Q: What does TASK give for a near-interface C dangling bond with three Si back-bonds at SiO₂ on both polar faces of 4H-SiC, in model 2 (0.9 Å into the 4H-SiC from interface 2, the C face, (000-1), of 4H-SiC against SiO2) (remark: one site in one model; shallow levels aren't counted)?
A: The q(E_F = E_VBM), 4H-SiC is 0.00 e and the equilibrium charge state at E_F = E_C in 4H-SiC is -1 e.